{"compound": "K2CdThTe2S2", "space_group": "P2/m", "method": "EV93", "CBM effective mass [m₀]": 0.62}
{"compound": "rhombohedral GaAl4As3P2", "space_group": "#160", "method": "r2SCAN", "CBM effective mass [m₀]": 0.33}
{"compound": "orthorhombic KRbCl2F2", "space_group": "#63", "method": "PBEsol+D3", "CBM effective mass [m₀]": 1.49}
{"compound": "monoclinic strontium thorium lithium sulfide Sr2ThLi2S5", "space_group": "#12", "method": "PBEsol", "CBM effective mass [m₀]": 0.55}
{"compound": "monoclinic Hg4At3Br5", "space_group": "#8", "method": "TASK", "CBM effective mass [m₀]": 0.94}
{"compound": "Ba2MgO2I2", "space_group": "I4/mmm", "method": "PBEsol", "CBM effective mass [m₀]": 0.94}
{"compound": "tetragonal cesium copper carbide CsCuC2", "space_group": "#123", "method": "HLE16", "CBM effective mass [m₀]": 0.65}
{"compound": "ScInW2O8", "space_group": "P-3m1", "method": "TASK", "remark": "doubtful", "CBM effective mass [m₀]": 1.25}
{"compound": "orthorhombic Sr2K2AsPO8", "space_group": "#38", "method": "PBEsol", "CBM effective mass [m₀]": 0.51}
{"compound": "monoclinic Na4GaI2Cl3", "space_group": "#8", "method": "PBEsol", "CBM effective mass [m₀]": 0.86}
{"compound": "rhombohedral BSiSbN4", "space_group": "#146", "method": "PBEsol", "CBM effective mass [m₀]": 0.67}
{"compound": "monoclinic Mg2Hg4SeS5", "space_group": "#8", "method": "rSCAN", "CBM effective mass [m₀]": 0.11}
{"compound": "hexagonal Al3NP2", "space_group": "#186", "method": "r2SCAN", "CBM effective mass [m₀]": 0.21}
{"compound": "Sc2InAl2N5", "space_group": "I4mm", "method": "HSEsol", "CBM effective mass [m₀]": 0.33}
{"compound": "KGeTaO5", "space_group": "C2/c", "method": "PBEsol", "CBM effective mass [m₀]": 0.64}
{"compound": "orthorhombic strontium gallate (SrGa2O4)", "space_group": "#62", "method": "PBEsol", "CBM effective mass [m₀]": 0.28}